{"compound": "GdHf6TaO16", "space_group": "#1", "method": "r²SCAN", "K_0 [GPa]": 148}
{"compound": "Zn2Pd2W3MoS16", "space_group": "Cmm2", "system": "gap: G0W0, wavelength: 589, thickness: 500", "method": "G0W0@r²SCAN", "calculated target G0W0 bandgap for the scissors-shifted spectrum [eV]": 2.25}
{"compound": "(001) Mn3FeCo4Sb2 surface", "space_group": "#139", "method": "r²SCAN", "E_surf [J/m²]": 0.5}
{"compound": "La2Co6Al27", "space_group": "R-3m", "system": "elements: metals", "method": "r²SCAN", "remark": "another defect is cheaper", "minimum anti-site pair energy [eV]": 3.47}
{"compound": "Zr5OsTe3", "space_group": "C2/m", "method": "r²SCAN", "ρ_calc [g/cm³]": 7.89, "E_hull (compound itself excluded from the hull) [meV per atom]": 108, "cohesive energy of the solid [eV per atom]": 5.58, "Fermi-level density of states [per eV per atom]": 0.74}
{"compound": "Re4MnC3", "space_group": "#187", "method": "r²SCAN", "modulus of rigidity [GPa]": 236, "E-modulus [GPa]": 563}
{"compound": "Tl2InTi15O12Te6", "space_group": "#123", "method": "r²SCAN", "volume [Å³ per atom]": 17}
{"compound": "(100) cubic spinel zinc indate surface", "method": "r²SCAN", "E_surf [J/m²]": 1.1}